compound	symmetry	theory	result
monoclinic LiSrScS3	#11	r²SCAN	distance to the convex hull 64 meV/atom; E_coh 4.82 eV per atom; mass density 3.08 g cm⁻³
monoclinic NaPbBiO3	#11	r²SCAN+rVV10	electron effective mass along b 0.41 m₀; electron effective mass at 7° from the a axis 1.1 m₀; electron effective mass in a direction tilted 7 degrees from the perpendicular to the ab plane 2.6 m₀
trigonal Cu2PdTe6	#162	r²SCAN+rVV10	absorption cross section per particle volume (C_abs/V) for a small sphere immersed in water, 400 to 700 nm 15 μm²/μm³; absorption cross section per particle volume (C_abs/V) for a small sphere immersed in water, 700 to 1350 nm 2.1 μm²/μm³
rhombohedral Ra3Y4O9	#155	r²SCAN	effective mass of holes in the a–b plane 4.5 m₀; c-axis hole effective mass 3.9 m₀
Mg5Ag4	I4/mmm	r²SCAN	reflectance (λ = 450 nm) 77 %; reflectance (λ = 550 nm) 70 %; reflectance (λ = 633 nm) 67 %; reflectance (λ = 650 nm) 67 %
tetragonal SrPd4BiAs2	#123	r²SCAN	bandgap calculated with spin–orbit coupling (SOC) 0.00 eV
tetragonal Y8MgS4	#87	r²SCAN+rVV10	11 component of the elastic stiffness tensor in Voigt notation 108 GPa; 12 component of the elastic stiffness tensor in Voigt notation 37.8 GPa; 13 component of the elastic stiffness tensor in Voigt notation 38.9 GPa; 33 component of the elastic stiffness tensor in Voigt notation 124 GPa; 44 component of the elastic stiffness tensor in Voigt notation 47.6 GPa; 66 component of the elastic stiffness tensor in Voigt notation 32.2 GPa
orthorhombic BaTe3	#51	r²SCAN+rVV10	interband ε2 at 3 eV 6.2; interband ε2 at 5 eV 7.0
Cu2FeO2(BO3) ludwigite	-	r²SCAN+U	splitting between the top valence band and the next same-spin band 0.00 eV
rhombohedral In2AlMoO6	#146	r²SCAN+U	avg. spin mag. moment per Mo (own + induced) 3 Bohr magnetons
orthorhombic HfTiRu	#38	r²SCAN	unscreened Drude plasma frequency ħω_p 3.70 eV; minimum Drude plasma frequency over polarization directions 3.22 eV; lowest plasmon excitation energy 15.17 eV; total solar absorptance of an opaque surface 42 %; luminous transmittance T_lum for a 10 nm thin film 17 %; width of the energy range where the principal components of Re ε differ in sign 0.00 eV
orthorhombic ZrFeB4	#55	r²SCAN	4d-projected electron count per Zr site in the occupied bands 2.9; zirconium 4d band centre (filled states only, Fermi level at zero) -4.26 eV; 3d-projected electron count per Fe site in the occupied bands 6.8; iron 3d band centre (filled states only, Fermi level at zero) -2.62 eV; 2p-projected electron count per B site in the occupied bands 2.6; boron 2p band centre (filled states only, Fermi level at zero) -5.45 eV